trinickel aluminide (space group Pm-3m, No. 221), Al lattice sites left vacant at random, defect site fraction 5.8/100 overall, 23% on Al sites, spin-polarized with FM initial guess
functional: DFT-PBEsol
typical Al–Al nearest-neighbor distance: 3.44 Å
typical dNN(Al→Ni): 2.44 Å
typical Ni–Ni nearest-neighbor distance: 2.42 Å